First-principles data

monoclinic HfO2 [P2_1/c], Mg_Hf-Sn_Hf pair; HSE06 (remark: the host may rearrange around Mg_Hf–Sn_Hf(+2); the host may rearrange around Mg_Hf(+2)); binding energy Eb for Fermi level at the host's own trapped hole's level (energy released on pairing): 0.26 eV